La6CuAs2 (P-62m) by r2SCAN+rVV10 => volume magnetization μ_0M 0.019 T, spin polarisation P(E_F) -5 %
Na2ReF7 (C2/c) by DFT-r2SCAN => average Bader volume per Na atom 8.7 Å3, average Bader volume per Re atom 9.6 Å3, average Bader volume per F atom 14.2 Å3